DFT results

CsHgSbTe3 (Pmn21) by r2SCAN meta-GGA -> ΔEf -0.49 eV per atom
BiCuO2 (P21/m) by r2SCAN+U -> ΔEf -1.05 eV per atom
KLiBa2Ag2Po3Te3 (Pmmn), no spin by r2SCAN+rVV10 -> ΔEf -1.06 eV per atom
Cs7O2I3 (No. 65) by r2SCAN+rVV10 -> ΔEf -1.50 eV per atom
NiTi3O7 (No. 11), no spin by HSE06 hybrid DFT -> ΔEf -2.74 eV per atom
La3RuN5 (No. 62) by r2SCAN+rVV10 -> ΔEf -1.04 eV per atom
Sr3CaAl2Ir2SbAsO6 (No. 99) by r2SCAN meta-GGA -> ΔEf -2.38 eV per atom
Si3As11 (No. 6) by r2SCAN+rVV10 -> ΔEf -0.03 eV per atom
KMo2O4 (No. 2) by HSE06 hybrid DFT -> ΔEf -1.90 eV per atom
NaSrTaWO6 (No. 99) by r2SCAN meta-GGA -> ΔEf -2.75 eV per atom
BaCu2O4 (No. 65) by HSE06 hybrid DFT -> ΔEf -1.24 eV per atom
Cs2SnTe3 (No. 2) by HSE06 hybrid DFT -> ΔEf -0.84 eV per atom